TM predicts that Pd3Si2 (R-3m) (-2.4% biaxial strain in the (0001) plane) (remark: doubtful) has an energy relative to the unstrained cell of 16.35 meV/atom.
PBEsol predicts that Co2 Ni1 Ru1 Si8 (P4/mmm) (+2% isotropic strain within the (001) plane) (remark: doubtful) has an energy relative to the unstrained cell of 3.267 meV/atom.
PBEsol gives SrCu2O2 (I41/amd) (-1% uniaxial strain along [001]) an energy relative to the unstrained cell of 0.644 meV/atom and a uniaxial stress, positive in tension of -1.436 GPa.
rVV10 gives Ga4 S2 Se1 Te1 (Cm) (+2% isotropic strain within the (100) plane) an energy relative to the unstrained cell of 5.850 meV/atom and a mean in-plane stress, positive in tension of 1.719 GPa.
MACE-MPA-0 (machine-learned potential) gives Cu1 Ga3 In2 O6 (C2/m) (+3% (001) biaxial strain, out-of-plane dimension fixed) an energy relative to the unstrained cell of 20.22 meV/atom and a mean in-plane stress, positive in tension of 7.783 GPa.
PET-OMAD-S+D3(BJ) (machine-learned potential) predicts that Ag2 Ga1 In1 Se2 Te2 (C2) (+1% isotropic strain within the (001) plane) has an energy relative to the unstrained cell of 1.276 meV/atom and a mean in-plane stress, positive in tension of 0.721 GPa.
vdW-DF-C09 predicts that B1 aluminum nitride (-0.5% isotropic strain within the (111) plane) has an energy relative to the unstrained cell of 0.899 meV/atom and a mean in-plane stress, positive in tension of -3.470 GPa.
rev-vdW-DF2 gives Al1 B2 N3 (Cm) (+2% (001) biaxial strain, out-of-plane dimension fixed) an energy relative to the unstrained cell of 11.10 meV/atom and a mean in-plane stress, positive in tension of 9.931 GPa.
r2SCAN+D3(BJ)-ATM gives stannite Cu₂CdSiTe₄ (+2% isotropic strain within the (110) plane) an energy relative to the unstrained cell of 6.864 meV/atom and a mean in-plane stress, positive in tension of 1.960 GPa.
PBEsol+D3(BJ) gives In (I4/mmm) (+2% uniaxial strain along [001], other dimensions held) (remark: doubtful: the k-mesh, or the interpolation on it, may be too coarse) an energy relative to the unstrained cell of 1.927 meV/atom and a uniaxial stress, positive in tension of 1.092 GPa.
PET-OMat-S (machine-learned potential) gives B2NP (P-4m2) (+2% biaxial strain in the (001) plane, other dimensions held) an energy relative to the unstrained cell of 11.52 meV/atom and a mean in-plane stress, positive in tension of 10.12 GPa.
PBEsol predicts that F3 Mo1 Na3 O3 (R3) (-1.5% isotropic strain within the (0001) plane) has an energy relative to the unstrained cell of 1.852 meV/atom and a mean in-plane stress, positive in tension of -1.510 GPa.
PBEsol predicts that As3 In6 N1 P2 (P3m1) (+1% isotropic strain within the (0001) plane) has an energy relative to the unstrained cell of 1.842 meV/atom and a mean in-plane stress, positive in tension of 1.189 GPa.
GFN1-xTB (tight binding) gives silicon carbide (Imm2) (-1.6% isotropic strain within the (100) plane) an energy relative to the unstrained cell of 8.765 meV/atom and a mean in-plane stress, positive in tension of -7.703 GPa.
LDA gives ordered PbSe₀.₂Te₀.₈ (C2/m) (+3% isotropic strain within the (010) plane) an energy relative to the unstrained cell of 16.47 meV/atom and a mean in-plane stress, positive in tension of 2.639 GPa.
PET-OMat-S (machine-learned potential) predicts that Ag1 Cs1 Mg1 Te2 (I4̄m2) (uniaxially strained by +3% along [100]) has an energy relative to the unstrained cell of 3.637 meV/atom and a uniaxial stress, positive in tension of 1.105 GPa.
LDA predicts that Al2 As4 In4 N1 Sb1 (Pm) (uniaxially strained by +1% along [100]) has an energy relative to the unstrained cell of 0.618 meV/atom and a uniaxial stress, positive in tension of 0.838 GPa.
HSE06 gives Ge5 Sn1 (Imm2) (+4.5% (010) biaxial strain, out-of-plane dimension fixed) an energy relative to the unstrained cell of 45.70 meV/atom and a mean in-plane stress, positive in tension of 5.923 GPa.
N12 gives FeAsTe (P21/c) (-2% uniaxial strain along [010]) an energy relative to the unstrained cell of 6.915 meV/atom and a uniaxial stress, positive in tension of -6.427 GPa.
GFN1-xTB (tight binding) predicts that tetragonal platinum(II) sulfide (-3% isotropic strain within the (100) plane) has an energy relative to the unstrained cell of 17.34 meV/atom and a mean in-plane stress, positive in tension of -5.181 GPa.
PET-OMat-S (machine-learned potential) gives Co1 Ge2 Hf1 (P4/nmm) (+4.5% isotropic strain within the (110) plane) an energy relative to the unstrained cell of 49.41 meV/atom and a mean in-plane stress, positive in tension of 10.19 GPa.
r2SCAN gives zinc-blende Si₀.₅Ge₀.₅ (uniaxially strained by -0.5% along [110]) an energy relative to the unstrained cell of 0.294 meV/atom and a uniaxial stress, positive in tension of -0.814 GPa.
SevenNet-l3i5 (machine-learned potential) gives Cu1 Ga1 Mn1 (P6₃/mmc) (+0.8% isotropic strain within the (112̄0) plane) an energy relative to the unstrained cell of 0.646 meV/atom and a mean in-plane stress, positive in tension of 0.899 GPa.
PET-OMat-S+D3(BJ) (machine-learned potential) predicts that ordered Cd₀.₆Mg₀.₄Se (R3m) (+1.2% shear deformation between [11̄00] and [112̄0]) has an energy relative to the unstrained cell of 0.221 meV/atom and a shear stress of 0.205 GPa.
rigid-ion Morse (force field) predicts that ilmenite-type ZnSnO3 (R-3) (-3% biaxial strain in the (0001) plane) has an energy relative to the unstrained cell of 23.36 meV/atom and a mean in-plane stress, positive in tension of -11.54 GPa.
PET-MAD-S 1.6 (machine-learned potential) gives Ba3Sc4O9 (R-3) (+1.5% biaxial strain in the (11-20) plane) an energy relative to the unstrained cell of 5.216 meV/atom and a mean in-plane stress, positive in tension of 3.760 GPa.
PBEsol predicts that Cd6 Se1 Te5 (Cm) (+1.5% isotropic strain within the (010) plane) has an energy relative to the unstrained cell of 2.971 meV/atom and a mean in-plane stress, positive in tension of 0.963 GPa.
vdW-DF3-opt2 predicts that beta-Al2TiO5 (Cmcm) (-1% uniaxial strain along [001]) has an energy relative to the unstrained cell of 0.787 meV/atom and a uniaxial stress, positive in tension of -2.394 GPa.
PET-MAD-S 1.6 (machine-learned potential) gives Ba2 La1 Nb1 O6 (C2/m) (uniaxially strained by +2% along [100]) an energy relative to the unstrained cell of 2.829 meV/atom and a uniaxial stress, positive in tension of 2.795 GPa.
LDA gives Ba2 La1 O6 Ta1 (C2/m) (-3% (001) biaxial strain, out-of-plane dimension fixed) an energy relative to the unstrained cell of 28.67 meV/atom and a mean in-plane stress, positive in tension of -10.14 GPa.
LDA predicts that tetragonal BaO2 (I4/mmm) (+1.5% uniaxial strain along [110]) has an energy relative to the unstrained cell of 1.863 meV/atom and a uniaxial stress, positive in tension of 2.517 GPa.
r2SCAN predicts that ordered Mg₀.₅Zn₀.₅S (R3m) (-4.5% isotropic strain within the (0001) plane) has an energy relative to the unstrained cell of 38.27 meV/atom and a mean in-plane stress, positive in tension of -6.693 GPa.